First-principles data

With GGA-PBEsol, we obtain for Al2Se2Te (space group I41md) a frequency of the lowest Γ-point optical mode (negative values denote imaginary frequencies) of 43.86 cm^-1, a mean electronic dielectric constant ε∞ of 6.310, a lattice thermal conductivity (κxx + κyy + κzz)/3 at 300 K of 2.191 W/mK, a phonon thermal conductivity κph in the plane normal to c at 300 K of 2.138 W/mK, a c-axis κ_lat at 300 K of 2.297 W/mK and a mean phonon thermal conductivity κph at 300 K, excluding phonon-isotope scattering of 2.226 W/mK.